Simulation summary

According to r2SCAN, ordered Mo$_{0.5}$W$_{0.5}$Fe$_4$ [Cmmm] has an average nearest-neighbor distance around W (CN = 14) of 2.726 Å.